Computed values

According to HSE06 on r2SCAN geometries, a Ga atom (neighbours O at 1.85, 1.88, 1.90, 2.00 and 2.25 Å; nearest metal Zn at 2.88 Å; 3.88 Å from the defect) at an O vacancy (charge +1; the missing O was bonded to 3 Ga; nearest metals Ga at 1.7 Å, Ga at 1.9 Å, Ga at 2.2 Å, Ga at 3.4 Å and Ga at 3.5 Å) in amorphous In-Ga-Zn oxide (In:Ga:Zn = 1:3:2) (remark: not checked against measurements; a learned potential made the glass; this method's Ga and In couplings were 30 to 70% too small in two measured radicals; the isotropic part lacks core polarization; this form is never the stable one in HSE06) has an a$_{iso}$ for ⁶⁹Ga of 16.3 MHz, a smallest-magnitude principal value of the ⁶⁹Ga hyperfine tensor of 15.4 MHz, a ⁶⁹Ga HFC tensor principal value of intermediate magnitude of 15.7 MHz and a ⁶⁹Ga hyperfine tensor eigenvalue of greatest magnitude of 17.6 MHz.
According to ωB97M-V/SMD//B3LYP-D4 with 12 explicit outer waters plus a DLPNO-CCSD(T) correction found without them, the reaction of [TaO(OH)$_{4}$(H$_{2}$O)]⁻ with Cl⁻ and H⁺ in water to give [TaOCl(OH)$_{3}$(H$_{2}$O)]⁻ and H$_{2}$O (remark: not checked against measurements, and ωB97M-V/SMD's mean absolute error on binding constants is 1.8 log units) has a logarithm of the equilibrium constant (log_10 K) at 25 °C of 5.3.